Calculated properties

HfTiN in Pmn21 by MACE-MPA-0 (machine-learned potential) → V/N 13.9 Å³/atom
CuPt-ordered Ga0.5Al0.5As by PET-OMAD-S+D3(BJ) (machine-learned potential) → V/N 22.1 Å³/atom
ordered Cd0.5Zn0.5S in P3m1, #156 by Stillinger-Weber (force field) → V/N 22.2 Å³/atom
BeTa2 in I4/mcm, #140 by MACE-MPA-0 (machine-learned potential) → V/N 14.9 Å³/atom